SevenNet-0 (machine-learned potential) gives Cu₂NiSn intermetallic (Amm2) (biaxial ε_∥ = +2%, (001) plane) a strain energy of 4.622 meV/atom and a mean in-plane stress (negative in compression) of 2.630 GPa. DFT (PBE) predicts that Sr2TiNbO6 (P4/mmm) (-2% biaxial strain in the (001) plane) has a strain energy of 13.22 meV/atom and a mean in-plane stress (negative in compression) of -8.275 GPa. MACE-MPA-0 (machine-learned potential) gives HfO2 (P42/nmc) (-3% biaxial strain in the (001) plane, other dimensions held) a strain energy of 40.44 meV/atom and a mean in-plane stress (negative in compression) of -20.51 GPa. SevenNet-l3i5 (machine-learned potential) gives Ni3Cu3InBi (Pm) (+1% biaxial strain in the (001) plane) (remark: doubtful: it relaxed to a cell whose proportions differ from the given one's by over 8%) a strain energy of 1.217 meV/atom and a mean in-plane stress (negative in compression) of 1.304 GPa. MACE-MPA-0 (machine-learned potential) gives ordered ZnS₀.₅Se₀.₅ (P3m1) (biaxial ε_∥ = -1%, (0001) plane) a strain energy of 1.828 meV/atom and a mean in-plane stress (negative in compression) of -1.355 GPa. DFT-LDA predicts that Rb₄Ca₃CdCl₁₂ (rubidium calcium cadmium chloride) (Im3̄m) (-0.75% uniaxial deformation along [001]) has a strain energy of 0.450 meV/atom and a uniaxial stress σ (positive in tension) of -0.552 GPa. DFT (PBE) gives Sb₂Pb₂O₇ (Fd3̄m) (uniaxial strain ∥ [110]: +2%, transverse dimensions constant) a strain energy of 1.026 meV/atom and a uniaxial stress σ (positive in tension) of 4.190 GPa. PW91 gives ordered Sn₀.₀₆₂₅Si₀.₄₃₇₅Ge₀.₅ (P4̄m2) ([001]–[100] shear strain: +4.5%) a strain energy of 8.813 meV/atom and a shear stress σ_s of 2.724 GPa. CHGNet 0.3.0 (machine-learned potential) predicts that AgAlO2 (P63/mmc) (+1.5% biaxial strain in the (0001) plane, other dimensions held) has a strain energy of 4.364 meV/atom and a mean in-plane stress (negative in compression) of 4.173 GPa. DFT (PBEsol) predicts that clinopyroxene-type lithium metavanadate (-3% uniaxial deformation along [001]) has a strain energy of 2.822 meV/atom and a uniaxial stress σ (positive in tension) of -2.489 GPa. DFT (PBEsol) gives In₂Au₂O₃S₃ (C2) (biaxial ε_∥ = +1%, (100) plane) a strain energy of 0.681 meV/atom and a mean in-plane stress (negative in compression) of 0.743 GPa. PET-OMat-S (machine-learned potential) predicts that WMoN2 (P-3m1) (-2% biaxial strain in the (0001) plane) has a strain energy of 18.06 meV/atom and a mean in-plane stress (negative in compression) of -14.72 GPa. Tersoff (force field) gives ordered Ge₀.₈₁₂₅Si₀.₁₈₇₅ (Cm) (-1% uniaxial deformation along [010]) a strain energy of 1.008 meV/atom and a uniaxial stress σ (positive in tension) of -1.441 GPa. PET-OMAD-S (machine-learned potential) gives Ga₅AlN₆ (gallium aluminum nitride) (Cm) (biaxial ε_∥ = +1.6%, (001) plane) a strain energy of 5.886 meV/atom and a mean in-plane stress (negative in compression) of 5.143 GPa. PBE+D3 predicts that ordered Cd₀.₅Zn₀.₅S (P4̄m2) (+1% (110) biaxial strain, out-of-plane dimension fixed) has a strain energy of 1.756 meV/atom and a mean in-plane stress (negative in compression) of 1.433 GPa. DFT (PBE) gives InGa3PAs3 (Pmm2) (+1.5% uniaxial strain along [010]) a strain energy of 1.607 meV/atom and a uniaxial stress σ (positive in tension) of 1.387 GPa. PET-MAD-S 1.6 (machine-learned potential) gives a freestanding sheet of Mo₃S₅Te (in-plane strain: +1%, biaxial) a strain energy of 2.719 meV/atom and a mean in-plane 2D stress (positive = tensile) of 1.382 N/m. PET-OMat-S (machine-learned potential) gives famatinite-type Ga₀.₇₅Al₀.₂₅As (biaxial ε_∥ = +1.5%, (100) plane) a strain energy of 3.328 meV/atom and a mean in-plane stress (negative in compression) of 1.483 GPa. MACE-MPA-0 (machine-learned potential) predicts that zinc-blende ZnS (F-43m) (+2% uniaxial strain along [111]) has a strain energy of 2.869 meV/atom and a uniaxial stress σ (positive in tension) of 2.281 GPa. GFN1-xTB (tight binding) gives ordered AlP₀.₅As₀.₅ (P4̄m2) (+1% uniaxial deformation along [110]) a strain energy of 0.391 meV/atom and a uniaxial stress σ (positive in tension) of 0.591 GPa. r²SCAN+rVV10 gives niobium oxide diiodide (C2) (-1% uniaxial deformation along [001]) a strain energy of 0.776 meV/atom and a uniaxial stress σ (positive in tension) of -0.951 GPa. DFT (PBEsol) predicts that tantalum pentoxide (Pmmn) (biaxial ε_∥ = +2.4%, (001) plane) has a strain energy of 26.32 meV/atom and a mean in-plane stress (negative in compression) of 12.38 GPa. DFT (PBE) gives BYNO (Fm3̄m) (biaxial ε_∥ = -1.5%, (110) plane) a strain energy of 6.094 meV/atom and a mean in-plane stress (negative in compression) of -4.135 GPa. DFT (PBE) gives ordered Ga₂.₅Al₀.₅N₂P (Cm) (biaxial ε_∥ = -2%, (001) plane) a strain energy of 8.730 meV/atom and a mean in-plane stress (negative in compression) of -4.956 GPa.